BTe₃O₃F₁₅ [P6₃/m, no. 176], +3% biaxial strain in the (0001) plane | HSE06+D3 | effective mass of electrons: 1.17 mₑ
beryllium telluride (BeTe) [F-43m, no. 216], +1.6% biaxial strain in the (111) plane | DFT-r2SCAN | effective mass of electrons: 0.37 mₑ
bismuth disulfide (BiS₂) [C2/m, no. 12], +0.8% uniaxial strain along [001] | rev-vdW-DF2 | effective mass of electrons: 0.38 mₑ
InAl₅P₅Sb [Cm, no. 8] | TASK (remark: doubtful) | effective mass of electrons: 0.33 mₑ
Li₂SnS₂Se [Cmc2₁, no. 36] | DFT-PBEsol | effective mass of electrons: 0.40 mₑ
Li₂TlGaSe₄ [I-42m, no. 121], +4.5% shear strain between [001] and [110] | DFT-HSE06 | effective mass of electrons: 0.17 mₑ
LaGe₂BiO₆ [R-3m, no. 166] | DFT (LDA) | effective mass of electrons: 0.59 mₑ
carbon diselenide (CSe₂) [P4₂/mnm, no. 136] | HISS | effective mass of electrons: 1.19 mₑ
Si₂HCl₅ [P2₁/c, no. 14], at 0.5 GPa | r²SCAN+D3(BJ) (remark: doubtful) | effective mass of electrons: 2.19 mₑ
15R-carborundum | r²SCAN+D4 | effective mass of electrons: 0.35 mₑ [measured: electron mass = 1 m_e (15R)]
BaSrLaTaO₆ [Cm, no. 8] | mBJ | effective mass of electrons: 1.45 mₑ
trisodium hexafluoroaluminate (Na₃AlF₆) [I4/mmm, no. 139], at 15 GPa | DFT (LDA) | effective mass of electrons: 0.60 mₑ
C₄H₁₂Si [Pnma, no. 62], at 4 GPa | r²SCAN+D3(BJ) | effective mass of electrons: 0.60 mₑ
open-framework elemental silicon (Si24) [Cmcm, no. 63] | DFT-r2SCAN | effective mass of electrons: 0.29 mₑ [measured: Si (phase not stated): electron mass = 0.19 m_e (lowest value of the anisotropic mass)]
Cu₂MnHfS₄ [Fmm2, no. 42] | DFT-HSE06 | effective mass of electrons: 0.61 mₑ
C₇H₅BrO₂ [P2₁, no. 4] | rVV10 | effective mass of electrons: 4.14 mₑ
La2CCl2 [P-3m1] | rVV10 | effective mass of electrons: 0.54 mₑ
CdGeCl₆ [R-3, no. 148], on the lattice of CdSnCl6 | GLLB-SC | effective mass of electrons: 0.58 mₑ
C₂H₆Zn [P2₁/c, no. 14] | rVV10 | effective mass of electrons: 0.61 mₑ
Ca2VInAl2S8 [P-42m] | DFT-PBEsol (remark: doubtful: the gap is so narrow that the bands may be inverted) | effective mass of electrons: 0.71 mₑ
carbon dioxide (CO₂) [P6₂22, no. 180] | rev-vdW-DF2 | effective mass of electrons: 1.24 mₑ
C₁₄H₁₄N₄O₄ [P-1, no. 2], -1.5% biaxial strain in the (001) plane | r²SCAN+rVV10 (remark: doubtful) | effective mass of electrons: 4.04 mₑ
TlVF₈ [Amm2, no. 38], +2% uniaxial strain along [001], other dimensions held | DFT-r2SCAN | effective mass of electrons: 0.55 mₑ
chromium monoxide (CrO) [P4₂/mmc, no. 131] | DFT-PBEsol | effective mass of electrons: 0.60 mₑ